1. Mg₂TaRh₅B₂ [P4/mbm]: r2SCAN meta-GGA colour CIELAB (L*) 74, colour CIELAB (a*) 1, colour CIELAB (b*) -2, colour CIELAB (C*) 2
2. CaCu₂Al₂ [P4/nmm]: r2SCAN meta-GGA colour CIELAB (L*) 87, colour CIELAB (a*) 3, colour CIELAB (b*) 7, colour CIELAB (C*) 7